DFT results

## C9H13NO5 (No. 2)
r2SCAN+rVV10 shifted to the HSE06 gap results
onset of direct absorption at 1 per μm: 4.52 eV
calculated onset above band gap: 0.12 eV
onset of direct absorption at 10 per μm: 4.56 eV
direct absorption at 589 nm: 0.00 per μm
efficiency of an ideal solar cell 0.5 μm thick by direct absorption: 0.0 %

## Rb2KScBr6 (No. 12)
r2SCAN+rVV10 shifted to the HSE06 gap results
onset of direct absorption at 1 per μm: 4.89 eV
calculated onset above band gap: 0.12 eV
onset of direct absorption at 10 per μm: 4.97 eV
direct absorption at 589 nm: 0.00 per μm
efficiency of an ideal solar cell 0.5 μm thick by direct absorption: 0.0 %

## FrNbCl6 (No. 15)
r2SCAN+rVV10 shifted to the HSE06 gap results
onset of direct absorption at 1 per μm: 3.51 eV
calculated onset above band gap: 0.10 eV
onset of direct absorption at 10 per μm: 3.59 eV
direct absorption at 589 nm: 0.00 per μm
efficiency of an ideal solar cell 0.5 μm thick by direct absorption: 1.3 %

## C15H12N2O2S (No. 4)
r2SCAN+rVV10 shifted to the HSE06 gap results
onset of direct absorption at 1 per μm: 3.76 eV
calculated onset above band gap: 0.06 eV
onset of direct absorption at 10 per μm: 4.14 eV
direct absorption at 589 nm: 0.00 per μm
efficiency of an ideal solar cell 0.5 μm thick by direct absorption: 0.3 %

## BaPbGeO4 (No. 19)
r2SCAN shifted to the HSE06 gap + spin-orbit coupling results
onset of direct absorption at 1 per μm: 4.44 eV
calculated onset above band gap: 0.03 eV
onset of direct absorption at 10 per μm: 4.57 eV
direct absorption at 589 nm: 0.00 per μm
efficiency of an ideal solar cell 0.5 μm thick by direct absorption: 0.0 %

## KCaP3O9 (Pnma)
r2SCAN shifted to the HSE06 gap results
onset of direct absorption at 1 per μm: 7.99 eV
calculated onset above band gap: 0.84 eV
onset of direct absorption at 10 per μm: 9.21 eV
direct absorption at 589 nm: 0.00 per μm
efficiency of an ideal solar cell 0.5 μm thick by direct absorption: 0.0 %

## FrAgGeF6 (No. 149)
r2SCAN shifted to the HSE06 gap results
onset of direct absorption at 1 per μm: 7.46 eV
calculated onset above band gap: 2.50 eV
onset of direct absorption at 10 per μm: 8.30 eV
direct absorption at 589 nm: 0.00 per μm
efficiency of an ideal solar cell 0.5 μm thick by direct absorption: 0.0 %

## C9H10N3O9Sm (P-1)
r2SCAN+rVV10 shifted to the HSE06 gap results
remark: 4f levels left out
onset of direct absorption at 1 per μm: 4.31 eV
calculated onset above band gap: 0.03 eV
onset of direct absorption at 10 per μm: 4.34 eV
direct absorption at 589 nm: 0.00 per μm
efficiency of an ideal solar cell 0.5 μm thick by direct absorption: 0.0 %